First-principles data

InAlP$_{2}$(P-4m2):C_P 3.12%, 6.8×10²⁰ cm⁻³, ordered alloy, periodic array of neutral dopants, at the undoped r2SCAN lattice, no spin-orbit coupling; TASK on r2SCAN geometries (remark: not checked against measurements); Fermi level depth below the valence band maximum (undoped host, rigid-band approximation, same hole concentration): 0.220 eV; rigid-band density of states at the Fermi level of the undoped host at the same hole concentration: 6.5e+21 per eV per cm³
α-cristobalite SiO$_{2}$(101) with a surface OCH$_{3}$ density of 4.9 nm⁻², etch step (*O)3Si(OCH3) + HF(g) + NH3(g) → (*O)2SiF(OCH3) + *OH + NH3(g) (HF breaking the Si-O back bond, with NH3 as the proton's relay), 1.63 nm² cell; HSE06-D3(BJ)//r2SCAN+rVV10 (remark: r2SCAN+rVV10 missed its lab check on barriers); energy barrier from the adsorbed reactants to the transition state: 1.06 eV; transition-state energy minus the sum of the isolated reactant energies: 0.01 eV; reverse activation barrier measured from an intermediate state: 0.15 eV
reaction Si3H8* → SiH3SiH2* + SiH3* on Co/Si-terminated CoSi(100) precovered with 3.2 Me-amd per nm², 1.56 nm² cell, Me-amd: N,N'-dimethylacetamidinate; r2SCAN+rVV10//rev-vdW-DF2 (remark: the same calculation in rev-vdW-DF2 missed its lab check on clean surfaces' barriers; the layer has a lower arrangement that the search missed; the barrier may be far too high, as the path may not begin at the reactant's lowest pose; the barrier may be too low, as DFT didn't follow the whole path; the slab's lower magnetic state isn't used; the clean surface's cell may differ in width); ΔΔE_TS (covered − clean, each vs. gas phase): 3.84 eV
Sb$_{2}$Te$_{3}$ in #166, tetradymite structure, in tension along [0001], other stresses relaxed; r2SCAN+rVV10; interatomic distance of the most elongated Sb-Te neighbor pair at 0% strain in tension: 3.172 angstrom; interatomic distance of the most elongated Sb-Te neighbor pair at 1% strain in tension: 3.174 angstrom; interatomic distance of the most elongated Sb-Te neighbor pair at 2.5% strain in tension: 3.176 angstrom; interatomic distance of the most elongated Sb-Te neighbor pair at 5% strain in tension: 3.180 angstrom; interatomic distance of the most elongated Sb-Te neighbor pair at 7.5% strain in tension: 3.182 angstrom; interatomic distance of the most elongated Sb-Te neighbor pair at 8.8% strain in tension: 3.183 angstrom
2-atom Rh cluster adsorbed on H-passivated Ge(100)-2×1, one H bonded to every dimer atom, lowest form found, including any reaction with the surface; r2SCAN+rVV10 (remark: this method missed its lab check; an atom lies within the surface; the lowest form lies wholly beneath the top layer; it reacts with the surface, and a lower structure may well be missing); average adatom–adatom binding energy per atom of the cluster, isolated-adatom reference (positive = attractive): 0.96 eV; ΔE per atom relative to bulk metal: 0.84 eV
F-terminated α-Al$_{2}$O$_{3}$(0001) (15.3 F/nm²), reaction Al(CH3COO)2* + F* → Al vacancy + AlF(CH3COO)2(g) at a top Al atom (originally bonded to 3 O and 3 F), 1.37 nm² cell; rev-vdW-DF2//r2SCAN+rVV10 (remark: not checked against measurements); etch product desorption energy: 2.40 eV
gas-phase oxidative addition of SiH2Cl2 to RuCl2(CO)2 to form RuH(SiHCl2)Cl2(CO)2; ωB97X-D3(BJ); q(Ru) (Hirshfeld, reactant 1): 0.47 e; r(Si-H) for the reacting bond of reactant 2: 1.47 angstrom; Mayer bond index for the Si-H bond that reacts in the second reactant: 0.94; Hirshfeld partial charge on the Si atom of the second reactant: 0.35 e
adsorbate-free Mo(110), O atom (bonded to C, and to 3 Mo of the surface) of intact adsorbed Ru(acac)3, coverage 0.65 per nm²; r2SCAN+rVV10 (remark: partly dissociated, with a bond stretched by over 18%; at best metastable, as a reacted form is lower); r(O-C): 1.40 angstrom; shortest O–Mo bond length to the surface: 2.09 angstrom; largest O(adsorbate)–Mo(surface) bond distance: 2.23 angstrom; vertical distance above the highest heavy atom of the adsorbate-free surface: 1.4 angstrom
ordered Hf$_{0.5}$Zr$_{0.5}$O$_{2}$ in #7, titanium-lanthanum pair ($\mathrm{Ti_{Hf}}$–$\mathrm{La_{Zr}}$), an ordered alloy, in its lowest form at each charge; DD-r2SCAN (remark: the supercell may bias an open shell's anisotropy; not checked against measurements); lowest principal value of the defect elastic dipole, q = -2, Fermi energy at the valence-band maximum (expansion positive): 12.8 eV; intermediate principal double-force moment of the defect (elastic dipole, positive = expansive), charge -2, Fermi level at the top of the valence band: 17.5 eV; largest principal elastic dipole component, q = -2, Fermi level referenced to and set at the VBM (positive sign for lattice dilation): 26.8 eV
PtAl2 in Fm-3m, Cd on Pt's site; r²SCAN (remark: not checked against measurements); dissolution energy of Cd with elemental bulk Cd and Pt as reference states: 3.38 eV
wurtzite AlN in P63mc, Y on Al's site next to Y on Al's site, charge -1, spin 1/2, about Cs symmetry, nucleus: Al with 4 N at 1.85 to 1.90 Å, 3.18 Å from the atom with the most spin, mean of 2 alike; DD-PBE0 on HSE06 geometries; aluminum-27 nuclear quadrupole coupling eQV_zz/h: -2.71 MHz; spin density integrated over the atom's Voronoi cell: 0.005 electrons
polar Pca2₁ phase of Hf$_{0.5}$Zr$_{0.5}$O$_{2}$ with 6.25 cat.% Li and compensating vacancies on 4.69% of O sites, stress-free, one quasi-random Hf15Zr15Li2O61 cell, uniform polarization reversal through the tetragonal structure; GGA-PBEsol (remark: not checked against measurements; the polar phase is strongly distorted); energy barrier for polarization reversal: 15.2 meV per formula unit; energy of the switched state relative to the initial state, with the dopant sites unchanged: 9.9 meV per formula unit; P$_{s}$ = ΔP/2 along the c axis: 38.9 μC/cm²
a single Al adatom at an A step (with a square microfacet) of Ti(0001); transition-state theory on r2SCAN+rVV10 with PBEsol's prefactor (remark: this method missed its lab check on barriers); hop frequency per pathway along the bottom of the step at 25 °C: 290000 s⁻¹; hop frequency per pathway along the bottom of the step at 100 °C: 8e+06 s⁻¹; hop frequency per pathway along the bottom of the step at 250 °C: 3.6e+08 s⁻¹; hop frequency per pathway along the bottom of the step at 400 °C: 2.9e+09 s⁻¹
polar tetragonal (P4mm) PbTiO$_{3}$(001) slab between the (001) faces of two short-circuited chromium electrodes, 16 cation planes thick, ending in TiO2 below and PbO above, bcc Cr strained to fit the film, abrupt single-domain model, at the bottom electrode; spin-polarized r2SCAN+rVV10 on geometries relaxed without spin (remark: the same calculation in r2SCAN+rVV10 missed its lab check; carriers spilled into the film in r2SCAN+rVV10, so barriers and fields reflect a pinned band edge, not the interface; sensitive to the k-mesh; includes any change in the interface's bonding); Φ$_{n}$(P away from electrode) − Φ$_{n}$(P toward electrode): 0.53 eV
(001)-oriented anatase TiO$_{2}$/SiO$_{2}$ superlattice, 5 and 1 cation planes in turn, stress-free, space group I-4m2; HSE06 on r2SCAN+rVV10 geometries (remark: not checked against measurements; functionals give different space groups); calculated band gap E$_{g}$: 3.25 eV
CH$_{3}$NH(ads) → CH$_{2}$NH(ads) + H(ads) on the Pt(111) surface; optB88-vdW//rev-vdW-DF2 (remark: not checked against measurements); energy change of the surface reaction, each species adsorbed on its own: -0.10 eV
Sb_4 cluster on the clean wurtzite ZnO(10$\bar{1}$0) surface, lowest form found, unreacted with the surface; HSE06+D3(BJ)//r2SCAN+rVV10 (remark: the same calculation in r2SCAN+rVV10 missed its lab check; the flat form isn't level); average adatom–adatom binding energy per atom of the cluster, isolated-adatom reference (positive = attractive): 1.05 eV; per-atom atomization energy of the supported cluster, to free atoms and the bare surface: 2.92 eV; energy required to break up into separate 2- and 2-atom clusters on the surface: 0.92 eV
free-standing single-layer graphene, recoil ejection of C from the surface, kick along the outward normal to the C atom, which has 3 C-C bonds to the surface and is outermost, 3.91 nm² cell at 0 K; r²SCAN (remark: this method missed its lab check on differences between elements' cohesive energies); frozen-geometry removal energy E$_{rem}$ of neutral C: 15.37 eV
amorphous Si3N4 with 4.3 F and 4.3 NH per nm², etch step (*N)3SiF + Cl(g) → (*N)2SiClF + *N• (Cl• breaking the Si-N back bond, from the Si side), at a site with one Si that starts bonded to F at 1.58, N at 1.73, N at 1.77 and N at 1.80 Å, whose 1.80 Å bond breaks, 1.16 nm² cell; transition-state theory on RPBE//r2SCAN+rVV10 (remark: r2SCAN+rVV10 missed its lab check on barriers; a barrierless path may exist; a lower path may exist; for an etchant aimed at that atom, though a free one may go elsewhere; its edge-sharing tetrahedra may be unusually reactive; one patch of a glass that a learned potential made; one site of one small amorphous model; semilocal DFT tends to lower or remove radicals' barriers; the surface is metastable, as it has a lower form; without the halogen atom's spin-orbit coupling); log base 10 of the number of barrier crossings per second per open site from the gas at 25 °C and 1 Torr: 1.5; log base 10 of the number of barrier crossings per second per open site from the gas at 250 °C and 1 Torr: 2.8; log base 10 of the number of barrier crossings per second per open site from the gas at 600 °C and 1 Torr: 3.5
the aqueous cleavage of the In-As bond of In(OH)2(H2O)-AsH2 (a cluster model of InAs) by OH⁻, 6 further explicit waters, etchant at 1 mol/L, hydrolysis; ωB97M-V/SMD//B3LYP-D4 (remark: this method missed its lab check; the metal has fewer neighbors than in many solids, so may react far more easily than its film; the metal may hold too few waters; ωB97M-V's barriers on metals are below measured ones); overall free-energy barrier ΔG‡ (25 °C, largest climb from the reactants or any earlier minimum): 103.2 kJ mol⁻¹; lg(k/s⁻¹) per bond from Eyring theory at 25 °C and c(etchant) = 1 mol/L: -5.3
amorphous In-Zn oxide (In:Zn = 1:5), Zn atom (bonded to 4 O; 2.69 Å from the defect) at an O vacancy holding two H (charge +2; as one H on metal and a hydroxyl; the missing O was bonded to 2 In and 2 Zn; nearest metals Zn at 1.8 Å, In at 2.4 Å, In at 2.4 Å, Zn at 2.8 Å and Zn at 3.6 Å); LAK on r2SCAN geometries (remark: such values missed their lab check; a learned potential made the glass); C_Q (e²qQ/h) of ⁶⁷Zn: -27.2 MHz
(OH + H)/Si(100)-(2×1) (one pair per dimer, all OH on one side of the row), N atom (in C6H19AlN3; bonded to H, 2 C and Al) of reacted Al(NMe2)3 (turned into C6H19AlN3 (with H from the slab, on O)), coverage 0.85 per nm²; r2SCAN ΔSCF on r2SCAN+rVV10 geometries (remark: not checked against measurements; the surface is metastable, as it has a lower form; other products may be lower); N 1s core-level shift (CLS) with respect to nitrogen bonded to 2 C and one Al in the free tris(dimethylamido)aluminium molecule: 2.38 eV; initial-state part of the N 1s shift (relative to N bonded to 2 C and Al in gaseous Al(NMe2)3): 3.03 eV; final-state (screening) part of the N 1s shift (relative to N bonded to 2 C and Al in gaseous Al(NMe2)3): -0.65 eV
a-In–Ga–Zn–O with cation ratio In:Ga:Zn = 1:4:1, O atom (bonded to 1 Ga and 2 Zn at 1.82 to 2.03 Å), defect-free, quenched sample 5; r²SCAN (remark: such values missed their lab check; a learned potential made the glass); ¹⁷O quadrupolar coupling constant C_Q: 4.66 MHz; EFG asymmetry parameter η: 0.47
GaN, fluorine-arsenic pair ($\mathrm{F_{i}}$–$\mathrm{As_{N}}$), charge 0, spin 1/2, about Cs symmetry, nucleus: Ga with 3 N at 1.93 to 1.95 Å, 1 F at 2.15 Å and 1 As at 2.40 Å, 2.4 Å from the atom with the most spin; r2SCAN on HSE06 geometries (remark: this charge is never the stable one); nuclear quadrupole coupling constant (NQCC) of gallium-69: 36.8 MHz; spin density integrated over the atom's Voronoi cell: 0.050 electrons